Calculated properties

crystal; method; remark; log10 of the high-pressure-limit rate constant (cm³ molecule⁻¹ s⁻¹) at 100 °C; log10 of the high-pressure-limit rate constant (cm³ molecule⁻¹ s⁻¹) at 200 °C; log10 of the high-pressure-limit rate constant (cm³ molecule⁻¹ s⁻¹) at 300 °C; log10 of the high-pressure-limit rate constant (cm³ molecule⁻¹ s⁻¹) at 400 °C
Rh(CH₃O)₂F₄ + CH₃OH → Rh(CH₃O)₃F₃ + HF (gas-phase protonolysis); transition-state theory with Eckart tunneling on ωB97M-V//ωB97X-D3(BJ); this method missed its lab check on rates; -17.9; -17.0; -16.4; -16.0